1. MgZrPt2Bi2 (space group I-42d), at 600 K: r²SCAN (remark: metallic, and in good metals electrons carry most of the heat; the lattice part leaves out scattering by electrons, so may be too high) lattice thermal conductivity along the a axis within a single 100 nm grain 1.7 W/m-K, b-axis lattice thermal conductivity of a single 100 nm grain 1.7 W/m-K, lattice thermal conductivity κL of an individual 100 nm crystallite along the c axis 1.5 W/m-K
2. NiSr₂TeO₆ (space group P2₁/c, monoclinic), at 600 K: r2SCAN+U lattice thermal conductivity (κl) along [100] 1.4 W/m-K, lattice thermal conductivity along [010] 1.4 W/m-K, lattice thermal conductivity along the c axis 1.3 W/m-K
3. VO₂(M2) (space group C2/m, monoclinic): r2SCAN+U (remark: has imaginary modes; without LO-TO splitting) highest-frequency Γ mode without LO–TO splitting 821 1/cm; vs experimental value: VO2 (low-temperature phase, P21/c): highest zone-centre phonon = 710 cm⁻¹ (infrared-active, E perpendicular to a_m, infrared spectroscopy)
4. P₂TeS₆ (space group R3, rhombohedral): r2SCAN and r2SCAN+rVV10 εs 23.1